DFT results

Q: What does PET-OMAD-S (machine-learned potential) give for AuLuSSe [No. 166]?
A: The second-order elastic constant C11 is 85.82 GPa, the second-order elastic constant C12 is 87.61 GPa, the second-order elastic constant C13 is 49.31 GPa, the second-order elastic constant C33 is 86.42 GPa and the second-order elastic constant C44 is 25.12 GPa.

Task: estimate the DFT (PBEsol) result for Sr2Hf3O8 (strontium hafnium oxide) [No. 12] (3 GPa).
Answer: lowest zone-centre optic mode frequency (negative when imaginary) 86.50 cm^-1, orientationally averaged electronic relative permittivity εr,∞ 3.859 and orientationally averaged refractive index in the long-wavelength limit 1.964

Task: estimate the hybrid DFT (HSE06) result for Cs2MoOF5 [I4mm].
Answer: lowest zone-centre optic mode frequency (negative when imaginary) 23.60 cm^-1

Task: estimate the DFT (r2SCAN) result for ordered Ga0.25Al0.75P0.75As0.25 [No. 25].
Answer: static dielectric constant ε0 10

Task: estimate the WC result for Sr2CuAg3Te4 (strontium copper silver telluride) [No. 21].
Answer: electron effective mass 0.23 m_0

Q: What does DFT (r2SCAN) give for Cu3Sn [I4/mmm]?
A: The intrinsic resistivity at 300 K is 6 μΩ-cm.
In the lab, Cu3Sn (phase not stated) shows a resistivity of 8.93 μΩ cm (298 K).

Task: estimate the PET-OMat-S (machine-learned potential) result for Ta2Mn2Ir3Rh [Fmmm].
Answer: polycrystalline transverse sound velocity 2.740 km s⁻¹ and ΘD (elastic) 370.0 K

Task: estimate the hybrid DFT (HSE06) result for CdRhNiHg intermetallic [No. 216].
Answer: cell volume per atom 16 Å3/atom